DFT results

Compound  Symmetry  System  Functional  Remark  Result
TiCpCl3 adsorbed on Si-terminated C54-TiSi2(111)  -  -  detailed balance with unit sticking on optB88-vdW//rev-vdW-DF2  the same calculation in rev-vdW-DF2 missed its lab check on binding energies  base-10 logarithm of the desorption rate constant in s⁻¹ at 200 °C 10.0; base-10 logarithm of the desorption rate constant in s⁻¹ at 300 °C 11.2; base-10 logarithm of the desorption rate constant in s⁻¹ at 400 °C 12.0
the aqueous cleavage of the Si-N bond of Si(NH2)3-NHSiH3 (a cluster model of silicon nitride) by HF with HCl  -  3 further explicit waters, etchant at 1 mol/L, its parts already together, associative path  ωB97M-V/C-PCM//B3LYP-D4  this method missed its lab check; the change with temperature is unreliable; probably overstates the barrier, as another protonated group would leave first; ωB97M-V's Si-N barriers are far below those from measured etch rates  log₁₀(k_TST/s⁻¹) per bond (80 °C, [preassociated etchant] = 1 M) 4.4
gas-phase dissociative electron attachment e⁻ + Mo(O)Me → MoO + CH3⁻  -  -  ωB97M-V//ωB97X-D3(BJ)  not checked against measurements  thermochemical threshold E_th(0 K) 2.83 eV
OH-terminated amorphous SiO₂ (4.1 OH nm⁻²)  -  etch step (*O)2SiF2 + COF2(g) → (*O)SiF3 + *OCOF (COF2 breaking the Si-O back bond; once the site has reacted with 1 HF), Si site, starting coordination 2 F (1.57, 1.58 Å) + 2 O (1.59, 1.61 Å), rupture of the 1.61 Å bond, lateral cell area 1.45 nm²  r²SCAN+rVV10  one patch of a glass that a learned potential made; one site of one small amorphous model; the surface is metastable, as it has a lower form; charges from the smooth valence density  net atomic charge of the reacting Si in the TS from Bader analysis 3.28 e; net atomic charge of the reacting O in the TS from Bader analysis -1.41 e; net atomic charge of the reacting C in the TS from Bader analysis 2.26 e; net atomic charge of the reacting F in the TS from Bader analysis -0.66 e
freestanding anatase (I41/amd) TiO₂ (101) slab with 3 cation layers  -  nothing adsorbed on either face  r²SCAN+rVV10  not checked against measurements  average bond distance in metal layer 1 counting inward from the surface (mean of top and bottom) 1.916 Å; average bond distance in metal layer 2 counting inward from the surface (mean of top and bottom) 1.940 Å
a-InGaZnO₄ model prepared by cooling at 270 K/ps  -  O atom (bonded to 2 In and 1 Ga; to 3 In and 1 Ga without the defect; 3.61 Å from the defect) at interstitial H (charge -1; as a hydroxyl; nearest metals Ga at 2.5 Å, In at 2.7 Å, Zn at 3.0 Å, In at 3.4 Å and In at 3.5 Å)  LAK on r²SCAN geometries  such values missed their lab check; a learned potential made the glass; it may ionize in a larger cell; metals trap two of the electrons, and in HSE06 such forms are almost never as stable as charge +1; the sign means little, as η is near 1  C_Q (e²qQ/h) of ¹⁷O -4.31 MHz
amorphous HfO₂ surface with a starting OH density of 6.7 nm⁻², of which 6.7 nm⁻² has been replaced by chlorine  -  1.20 nm^2 surface supercell  HSE06//r²SCAN+rVV10  a rebuilt layer, which a real surface needn't reach; one patch of a glass that a learned potential made  E_HOMO of the slab (vs. vacuum level) -8.53 eV; lowest unoccupied state of the slab, referenced to the vacuum level -3.28 eV
boron nitride  F4̄3m  W_B, zero net charge, N↑ − N↓ = 1  r2SCAN meta-GGA  -  tungsten–nitrogen distance for the 2 closest nitrogen neighbors 1.87 Å; 3rd to 4th shortest W–N interatomic distance 1.94 Å
the aqueous cleavage of the Al-O bond of Al(OH)2(H2O)-OSi(OH)3 (a cluster model of a silicate of Al) by oxalic acid  -  3 further explicit waters, etchant at 1 mol/L, a path on which the metal first binds the new group  r²SCAN-D4/SMD//B3LYP-D4  this method missed its lab check; the metal has fewer neighbors than in many solids, so may react far more easily than its film; the metal may hold too few waters; ωB97M-V's barriers on metals are below measured ones; forms with a further bridge, which can be much lower, were left out  overall free-energy barrier ΔG‡ (25 °C, largest climb from the reactants or any earlier minimum) 55.2 kJ/mol; log10 of the Eyring rate constant per bond (s⁻¹) at 25 °C and 1 M etchant 3.1
bare (111) face of Pt  -  one impact of a neutral 6.8 eV Xe atom, 45° off-normal incidence, aimed along a line 0.94 Å from one top-layer Pt atom and 1.90 Å from another, substrate temperature 0 K, depths relative to the highest substrate atom, negative above it  r²SCAN molecular dynamics  one trajectory, not a mean  slab kinetic energy at 387.1 fs 1.21 eV
reaction [RuF5]2(g) + 11 SiH2I2(g) → Ru2Si3(s) + 5/2 SiF4(g) + 11/2 SiI4(g) + 11 H2(g)  -  -  ωB97M(2) with measured sublimation enthalpies and rev-vdW-DF2's formation energy of the solid  the same calculation in ωB97M-V missed its lab check  reaction enthalpy ΔH at T = 298 K -25.80 eV
gaseous TiCp(OH)⁺  -  doublet, cation of: (cyclopentadienyl)(hydroxo)titanium  ωB97X-D3(BJ)  -  ZPVE 2.644 eV
reaction Ni(iPr-amd)2(g) + Si2H6(g) → NiSi2(s) + 2 CH3CH(CH3)NCCH2(g) + 2 CH3CN(g) + C2H2(g) + 7 H2(g)  -  iPr-amd: N,N'-diisopropylacetamidinate  optB88-vdW//rev-vdW-DF2  this method missed its lab check, putting depositions too far uphill  E_elec(products) − E_elec(reactants) 7.27 eV; thermodynamic driving force as ΔG of reaction at 200 °C, each gas at 1 bar -0.98 eV; thermodynamic driving force as ΔG of reaction at 300 °C, each gas at 1 bar -2.41 eV; thermodynamic driving force as ΔG of reaction at 400 °C, each gas at 1 bar -3.84 eV
amorphous mixed oxide of indium, gallium and zinc in the atomic proportions 1:3:2  -  O atom (neighbours Ga at 1.88 Å (which has 4 O), Ga at 1.90 Å (4 O), Ga at 1.99 Å (5 O); 3.3 Å from the defect) at an O vacancy (charge +2; the missing O was bonded to 1 In, 1 Ga and 1 Zn; nearest metals Zn at 2.4 Å, In at 2.5 Å, Ga at 2.8 Å, Zn at 3.1 Å and Zn at 3.3 Å)  r2SCAN meta-GGA  not checked against measurements; a learned potential made the glass; without the cell's charged background, about 0.2 eV higher per unit of positive charge; with the core hole its sign may differ  initial-state O 1s core-level binding energy shift relative to the O average in the defect-free film 0.29 eV; initial-state contribution to the O 1s binding energy shift, referenced to the same atom with no defect present 0.72 eV
aqueous conversion of [Bi(NH3)5(H2O)2]³⁺ (distorted pentagonal bipyramidal, singlet) to [Bi(NH3)5(H2O)]³⁺ (octahedral, singlet)  -  balanced with H2O(l)  ωB97M-V/SMD//B3LYP-D4 with no outer waters  not checked against measurements  ΔG⦵ at 25 °C -5.7 kJ/mol
CH₃C(O)₂CHC(CH₃)O* dissociation into CH₃C(CH)O* and CH₃C(O)O* on Co(0001)  -  -  rev-vdW-DF2  not checked against measurements  reaction energy with each species adsorbed separately -0.65 eV
gaseous ZnCl(OEt)  -  name: chloro(ethoxo)zinc  binary-encounter-Bethe (BEB) theory on Hartree-Fock orbitals with an ωB97M-V threshold  not checked against measurements  k_ion (Maxwellian electrons, k_BT = 2 eV) 2e-16 m³/s; k_ion (Maxwellian electrons, k_BT = 3 eV) 1.8e-15 m³/s; k_ion (Maxwellian electrons, k_BT = 5 eV) 1.3e-14 m³/s; k_ion (Maxwellian electrons, k_BT = 10 eV) 7.6e-14 m³/s
tungsten silicide  I4/mmm  vacancy-mediated migration of copper, at a W lattice site with a paired W vacancy, rich limits bounded by the pure elements or by spontaneously forming vacancies, no competing compounds included  PBEsol on r²SCAN geometries  the same calculation in r2SCAN missed its lab check; may not be converged with the cell's size; an upper bound; diffusion in real samples may be far faster  E_a for diffusion, equilibrium c_v, W-rich 9.71 eV; E_a for diffusion, equilibrium c_v, Si-rich 8.37 eV
zinc-blende GaP  F-43m  Ta on Ga's site, neutral, 2 unpaired electrons, 1e20 defects/cm³  r²SCAN + T-matrix and Boltzmann transport  this method missed its lab check; leaves out scattering by the defect's spin or reorientation  average inverse relaxation time for phonon-defect scattering at 0.5 THz (force-constant change ΔK only) 0.0082 ns⁻¹; average inverse relaxation time for phonon-defect scattering at 1 THz (force-constant change ΔK only) 0.14 ns⁻¹; average inverse relaxation time for phonon-defect scattering at 1.5 THz (force-constant change ΔK only) 0.87 ns⁻¹; average inverse relaxation time for phonon-defect scattering at 2 THz (force-constant change ΔK only) 3.7 ns⁻¹; average inverse relaxation time for phonon-defect scattering at 3 THz (force-constant change ΔK only) 25 ns⁻¹
zinc-blende GeSi  -  Sn_Si, ordered structure, neutral charge state, defect concentration 1×10²⁰ cm⁻³  HSE06 (partly with r²SCAN force constants) + T-matrix and Boltzmann transport  the same calculation in r2SCAN missed its lab check; the real, disordered material conducts heat much less well  lattice thermal conductivity κ_L at 200 K 76.7 W/m·K; lattice thermal conductivity κ_L at 400 K 44.6 W/m·K; lattice thermal conductivity κ_L at 600 K 33.2 W/m·K
bare Ru(0001)  -  reaction [C4H9S]* + HfI4 → I* + [C4H9S]HfI3 at a full inhibitor layer of butanethiol (bound by BuSH → C4H9S* + ½ H2; 5.7 per nm²), 1.57 nm² cell  r²SCAN+rVV10  not checked against measurements; the separated products may be too high  overall reaction energy, separated reactants to separated products 0.21 eV
bare Mo(110)  -  reaction MoO2(acac)2 → C10H13MoO6* + H* (by C-H scission; MoO2(acac)2 = bis(acetylacetonato)dioxomolybdenum) at a full inhibitor layer of butanethiol (bound by BuSH → C4H9S* + ½ H2; 5.9 per nm²), less one molecule per cell,, 1.54 nm² cell  r²SCAN+rVV10  not checked against measurements; an unconfirmed saddle  ΔE_TS (vs. separated reactants) 0.66 eV; E_a from the adsorbed state 1.53 eV; E_TS(inhibited) − E_TS(uninhibited), each at its best site 7.20 eV
bare AlN(10-10)  -  surface Al atom (bonded to 3 N, and to O of the adsorbate; 0.1 Å above the adsorbate-free surface's top heavy atom) beside intact adsorbed CO2, coverage 1.08 per nm²  PBEsol ΔSCF on r²SCAN+rVV10 geometries  its lab check passed, but had no case like this  Al 2p3/2 binding energy shift relative to the substrate peak 0.84 eV
post-reaction complex of the ligand exchange ZrF₄ + AlCl₃ → ZrClF₃ + AlCl₂F in the gas phase  -  spin singlet  ωB97X-D3(BJ)  -  entropy relative to the separated reactants at 298 K and 1 bar -148.0 J/(mol K); r(F–Al) for the extra bond linking the two reactants 1.78 Å; Mayer bond order of the additional F–Al bond between the two reactants 0.67; total Hirshfeld charge of the reactant 1 fragment 0.03 e